Calculations on a pair of neutral Zn atoms in vacuum (lowest electronic state found, spin-unrestricted) with scalar-relativistic r2SCAN yield an expectation value of S² (0.6 Å apart) of 2.00, an expectation value of S² (0.7 Å apart) of 0.00, an expectation value of S² (0.8 Å apart) of 2.01, an expectation value of S² (0.9 Å apart) of 2.20, an expectation value of S² (1 Å apart) of 2.21 and an expectation value of S² (1.1 Å apart) of 2.01. Calculations on the removal of CO from gaseous Ni(CO)2(PH3) to leave Ni(CO)(PH3) with PBE0-D3(BJ)//ωB97X-D3(BJ) (remark: not checked against measurements) yield a bond dissociation energy at 0 K of 1.57 eV.